First-principles data

Crystal; Symmetry; Case; Theory; Result
CTe2; Pa-3; at 2 GPa; HISS; theoretical smallest direct gap 1.549 eV
scheelite strontium tungstate; -; +4.5% [001]/[100] shear strain; DFT-HSE06; theoretical smallest direct gap 5.943 eV
pyrochlore bismuth stannate; -; -2% strain applied along the [110] axis; DFT-r2SCAN; theoretical smallest direct gap 3.438 eV
Cd2ZnS2Te; P3m1; +1.5% uniaxial strain along [1-100], other dimensions held; HSE12s; theoretical smallest direct gap 0.561 eV
GeO8Si2Zr; #6; -; mTASK; theoretical smallest direct gap 2.877 eV
Cl2F3ISi; #64; at 1 GPa; r²SCAN+D3(BJ); theoretical smallest direct gap 2.732 eV
magnesium cyanamide (MgCN2); #166; -3% strain applied along the [0001] axis; vdW-DF-cx; theoretical smallest direct gap 4.683 eV
CoIrSi2V2; #115; +2% strain along [110], no Poisson relaxation; B1WC; theoretical smallest direct gap 1.263 eV
HfS8SnTi2; #156; at 3 GPa; B3PW91; theoretical smallest direct gap 1.528 eV
KLaZrSnO6; I-4; +2% biaxial strain in the (110) plane, other dimensions held; HSE06@PBE; theoretical smallest direct gap 5.499 eV
ordered MgSb0.5As1.5; #36; at 2 GPa; DFT-HSE06; theoretical smallest direct gap 1.504 eV
C12H28NiP2Se4; #14; at 3 GPa; DD-RSH-CAM; theoretical smallest direct gap 5.379 eV
Be3HgS4; #215; -; DFT-r2SCAN; theoretical smallest direct gap 2.732 eV
Cs2PbTe2; #72; +2.4% biaxial strain parallel to (001), zero out-of-plane strain; DFT-HSE06; "theoretical smallest direct gap 2.095 eV; energy relative to the unstrained cell 5.702 meV/atom; mean in-plane stress, positive in tension 0.626 GPa"
BaHfS4Sr; #65; -0.5% isotropic strain within the (001) plane; M08-HX; theoretical smallest direct gap 3.919 eV
GeO4Ti; #82; -; GW (G₀W₀@HSE06); "theoretical smallest direct gap 7.759 eV; median energy of the optical transitions 12.25 eV"